We ran SevenNet-0 (machine-learned potential) on Na3AuTe2 in I4132 and found that its V/N is 32 Å³/atom. When Fe5PdPt6 in Immm is calculated with r2SCAN, the formation enthalpy is -0.3 eV/atom. When TaIrCu4 in F-43m is calculated with rSCAN (remark: doubtful: it includes the strain energy of another functional's geometry), the formation enthalpy is -0.1 eV/atom. When Cu4Cd2SiGeS8 in Amm2 (in the Cu4Zn2SiGeS8 lattice) is calculated with r2SCAN, the average nearest-neighbor distance is 2.223 Å and the average distance from the Cd site to its 4 nearest neighbors is 2.479 Å. When Mn3FeAl4 in P4/mmm (-1.5% uniaxial strain along [001]) is calculated with MGGAC, the magnetic moment per atom is 1.4 Bohr magnetons per atom. When Ti4O5 in I4/m (biaxial ε_∥ = -2%, (001) plane) is calculated with PBEsol (remark: doubtful), the mean density of states in a window of roughly ±0.2 eV centred on E_F is 0.387 states/eV per atom. When Pb5HgS4Se2 in P-6m2 is calculated with PBEsol, the V/N is 31 Å³/atom. We ran optB88-vdW on Cs2PoI6 in Fm-3m ((110) plane strained biaxially by +4.5%, remaining dimensions unchanged) and found that its calculated min. direct gap is 1.452 eV. We ran TM on LaMn3O4 in Pm-3n and found that its V/N is 12 Å³/atom. We ran HSE12 on HfZr2SSe5 in P3m1 and found that its calculated E_g is 1.3 eV. When Ga5N3As2 in C2 is calculated with SevenNet-0 (machine-learned potential), the V/N is 16 Å³/atom. We ran PBEsol on V2PtNi3 in P4/mmm (in the V2FeNi3 lattice) and found that its mean density of states in a window of roughly ±0.2 eV centred on E_F is 1.083 states/eV per atom.